Calculated properties

PET-OMAD-S (machine-learned potential) gives Ta6AlGeC4 [P-6m2] a lowest optical phonon frequency at Γ (imaginary shown as negative) of 49.91 cm-1.

DFT (PBE) predicts that NaLuS2 [R-3m] has a lowest optical phonon frequency at Γ (imaginary shown as negative) of 112.8 cm-1, a ⟨ε_∞⟩ of 5.231, a direction-averaged n(0) of 2.287 and a birefringence Δn (n_e − n_o) of -0.320.

PET-OMat-S (machine-learned potential) gives Ag4Se3 [R-3m, #166] a lowest optical phonon frequency at Γ (imaginary shown as negative) of -43.87 cm-1.

r2SCAN meta-GGA gives CdKSb [P4/nmm, #129] (remark: doubtful: the k-mesh, or the interpolation on it, may be too coarse) a lowest optical phonon frequency at Γ (imaginary shown as negative) of 34.50 cm-1.

DFT (PBEsol) gives rhombohedral GaLaO3 [R-3c, #167] (+1.5% biaxial strain in the (0001) plane) a lowest optical phonon frequency at Γ (imaginary shown as negative) of 50.29 cm-1.

SevenNet-l3i5 (machine-learned potential) gives SnGe3Si2N8 [Pm, #6] a lowest optical phonon frequency at Γ (imaginary shown as negative) of 76.73 cm-1.

SevenNet-0 (machine-learned potential) gives NiCuIn [P3m1] a lowest optical phonon frequency at Γ (imaginary shown as negative) of 54.58 cm-1.

PET-OMat-S (machine-learned potential) gives ZrTaSiGe [Pmm2] a lowest optical phonon frequency at Γ (imaginary shown as negative) of 33.36 cm-1.

MACE-MPA-0 (machine-learned potential) gives AuSbZr2O6 [P4/mmm] a lowest optical phonon frequency at Γ (imaginary shown as negative) of -232.2 cm-1.

DFT (PBEsol) gives vacancy-ordered double perovskite PtCs2Br6 [Fm-3m, #225] a lowest optical phonon frequency at Γ (imaginary shown as negative) of 40.97 cm-1 and a birefringence Δn (n_e − n_o) of 0.000.

PET-OMAD-S (machine-learned potential) gives Ge3Si3N8 [P-6, #174] a lowest optical phonon frequency at Γ (imaginary shown as negative) of 86.02 cm-1.

DFT (PBEsol) gives AlGa2As3 [P3m1, #156] (-1% uniaxial strain along [11-20]) a lowest optical phonon frequency at Γ (imaginary shown as negative) of 53.22 cm-1.

r2SCAN meta-GGA predicts that c-BN (+2.4% uniaxial strain along [110], other dimensions held) has a lowest optical phonon frequency at Γ (imaginary shown as negative) of 972.0 cm-1 and a ⟨ε_∞⟩ of 4.487. When unstrained BN (cubic, F-43m) is measured, the electronic permittivity is 4.5 (300 K).

DFT (PBE) predicts that ScAlN2 [R3m] has a lowest optical phonon frequency at Γ (imaginary shown as negative) of 165.3 cm-1, a ⟨ε_∞⟩ of 5.966, a direction-averaged n(0) of 2.442 and a birefringence Δn (n_e − n_o) of -0.062.

vdW-DF-cx gives Sc2Cl3Br3 [R3] a lowest optical phonon frequency at Γ (imaginary shown as negative) of 66.66 cm-1.

PET-OMAD-S (machine-learned potential) predicts that SnPbSeTe [R3m, #160] has a lowest optical phonon frequency at Γ (imaginary shown as negative) of 39.27 cm-1.

MACE-MPA-0 (machine-learned potential) gives CdMgNa2 [P63/mmc, #194] (+1.5% uniaxial strain along [1-100]) a lowest optical phonon frequency at Γ (imaginary shown as negative) of 41.65 cm-1.

DFT (PBEsol) gives NiSi [Pmmn, #59] (at 8 GPa) a lowest optical phonon frequency at Γ (imaginary shown as negative) of 205.1 cm-1.

SevenNet-0 (machine-learned potential) gives GeSn5N8 [Pm, #6] a lowest optical phonon frequency at Γ (imaginary shown as negative) of 55.17 cm-1.

DFT (PBE) gives MoVSi2 [Pmmm, #47] a lowest optical phonon frequency at Γ (imaginary shown as negative) of -130.2 cm-1.

SevenNet-0 (machine-learned potential) predicts that Co5Ir3 [Fmm2, #42] has a lowest optical phonon frequency at Γ (imaginary shown as negative) of 72.51 cm-1.

vdW-DF-cx gives SnAuMgLi [F-43m, #216] a lowest optical phonon frequency at Γ (imaginary shown as negative) of 103.8 cm-1.

DFT-LDA gives cubic perovskite CaTlF3 a lowest optical phonon frequency at Γ (imaginary shown as negative) of -68.67 cm-1.

DFT (PBEsol) gives MoOSe [P213, #198] a lowest optical phonon frequency at Γ (imaginary shown as negative) of 89.40 cm-1.

r2SCAN meta-GGA gives In2AlGaP3As [Pmm2] a lowest optical phonon frequency at Γ (imaginary shown as negative) of 67.86 cm-1, a ⟨ε_∞⟩ of 9.365 and a direction-averaged n(0) of 3.060.

SevenNet-0 (machine-learned potential) gives InN a lowest optical phonon frequency at Γ (imaginary shown as negative) of 77.98 cm-1.

DFT (PBEsol) gives vacancy-ordered double perovskite Cs2TeCl6 [Fm-3m] (+2% biaxial strain in the (001) plane) a lowest optical phonon frequency at Γ (imaginary shown as negative) of 31.81 cm-1, a ⟨ε_∞⟩ of 3.313, a direction-averaged n(0) of 1.820 and a birefringence Δn (n_e − n_o) of 0.001.

DFT (PBEsol) predicts that wurtzite InP [P63mc, #186] has a lowest optical phonon frequency at Γ (imaginary shown as negative) of 50.35 cm-1.

PET-MAD-S 1.6 (machine-learned potential) predicts that Al2S3 [R-3c] (-3% biaxial strain in the (0001) plane) has a lowest optical phonon frequency at Γ (imaginary shown as negative) of 174.8 cm-1.

DFT (PBEsol) gives AlLaPbO4 [I4mm, #107] a lowest optical phonon frequency at Γ (imaginary shown as negative) of 62.26 cm-1, a ⟨ε_∞⟩ of 6.000, a direction-averaged n(0) of 2.449 and a birefringence Δn (n_e − n_o) of -0.097.

PET-MAD-S 1.6 (machine-learned potential) gives Ag2I3 [R-3c] a lowest optical phonon frequency at Γ (imaginary shown as negative) of 35.03 cm-1.

PET-OMat-S (machine-learned potential) predicts that hcp Sm [P63/mmc, #194] has a lowest optical phonon frequency at Γ (imaginary shown as negative) of 40.18 cm-1.